Task: estimate the HSEsol result for a (10-10)-oriented surface of AlHf$_2$N MAX phase (P6$_3$/mmc, no. 194) (13.7 Å film).
Answer: WF 3.91 eV

Q: What does HSE06 hybrid DFT give for a neutral yttrium vacancy (5-fold site) in Y$_8$NSe$_3$S$_3$ (R-3m, no. 166) (30-atom cell)?
A: The mean density of states in a window of roughly ±0.4 eV centred on E$_F$ is 0.329 states/eV per atom.